Simulation summary

- thortveitite-type cadmium pyrovanadate: r²SCAN largest atomic spin magnetic moment 0.000 Bohr magnetons
- monoclinic Hf1 O4 V1 (space group P2₁/c), uniaxial strain ∥ [010]: +1.6%: PBE largest atomic spin magnetic moment 0.996 Bohr magnetons
- orthorhombic Hf1 O8 Ti2 V1 (space group Cmmm), +1.6% uniaxial deformation along [100], cell otherwise fixed: vdW-DF-C09 largest atomic spin magnetic moment 0.832 Bohr magnetons
- K3Re2OBr10 (space group I4/mmm), -2% uniaxial strain along [001]: PBEsol largest atomic spin magnetic moment 1.102 Bohr magnetons, E_strain 0.456 meV/atom, uniaxial normal stress (compression negative) -0.275 GPa
- monoclinic Ga1 Li2 Mn3 O6 (space group C2): PBE+U largest atomic spin magnetic moment 4.580 Bohr magnetons
- MgMnSe2 (space group Cm): revPBE largest atomic spin magnetic moment 4.305 Bohr magnetons
- chromium(III) oxide chloride (CrOCl), free-standing 2D crystal: PBE largest atomic spin magnetic moment 2.709 Bohr magnetons
- trigonal S6 Sn1 Sr2 V1 (space group P3̄m1), at a pressure of 6 GPa: HSE06 largest atomic spin magnetic moment 1.048 Bohr magnetons
- tetragonal As1 Mn1 Zr4 (space group P4/mcc): PBE largest atomic spin magnetic moment 1.320 Bohr magnetons
- cubic Ba1 Mn1 O6 Sr1 W1 (space group F4̄3m), at a pressure of 16 GPa: r²SCAN largest atomic spin magnetic moment 1.542 Bohr magnetons
- rhombohedral Al3 Co8 Zn2 (space group R3c): PBE largest atomic spin magnetic moment 1.740 Bohr magnetons
- DyY2O4Cl (space group P4/mmm): PBE largest atomic spin magnetic moment 4.824 Bohr magnetons